Formula	Space group	Method	Remark	ΔE_mix vs. Cmcm WAs and Cmcm TaAs [meV/atom]
Ta5WAs6	Amm2	vdW-DF-C09	doubtful: it includes the strain energy of another functional's geometry	-13.41